compound  case  method  remark  molecular E_ads, negative for exothermic adsorption [eV]
bare tungsten(110)  (cyclopentadienyl)tris(dimethylamido)hafnium adsorbed on a full inhibitor layer of benzotriazole (bound by benzotriazole → C6H5N3*; 2.0 per nm²), less one molecule per cell,, surface cell area 1.48 nm²  r²SCAN+rVV10  not checked against measurements  -2.42
amorphous Si3N4 with 4.3 NH2 and 4.3 NH per 100 Å² of surface  MoO2Cl2 adsorbed on a full inhibitor layer of benzenethiol (bound by PhSH + NH2* → C6H5S* + NH3; 3.4 per nm²), surface cell area 1.16 nm²  HSE06-D3(BJ)//r²SCAN+rVV10  not checked against measurements; one patch of a glass that a learned potential made; the slab has a lower form  -0.80